{"formula": "InGaZnO4 (amorphous, low density, 5.24 g/cm³)", "case": "Ga atom (with a share of the trapped electrons; neighbours O at 1.91, 1.93 and 1.94 Å; nearest metal Zn at 2.57 Å; 1.86 Å from the defect) at an O vacancy (charge 0; the missing O was bonded to 1 In, 2 Ga and 1 Zn; nearest metals Zn at 1.7 Å, Ga at 1.8 Å, Ga at 1.9 Å, In at 2.5 Å and Zn at 3.7 Å)", "xc": "r2SCAN", "remark": "such values missed their lab check; a learned potential made the glass", "⁷¹Ga C_Q [MHz]": -16.9, "quadrupolar asymmetry parameter ηQ": 0.71}
{"formula": "a-Ga2O3", "case": "Ga atom (bonded to 5 O; to 4 O without the defect; 2.53 Å from the defect) at interstitial H (charge -1; as a hydroxyl; nearest metals Ga at 2.4 Å, Ga at 2.5 Å, Ga at 2.5 Å, Ga at 2.6 Å and Ga at 2.7 Å)", "xc": "r2SCAN", "remark": "such values missed their lab check; a learned potential made the glass; metals trap two of the electrons, and in HSE06 such forms are almost never as stable as charge +1; includes a lasting rearrangement of the glass", "⁷¹Ga C_Q [MHz]": 13.1, "quadrupolar asymmetry parameter ηQ": 0.37}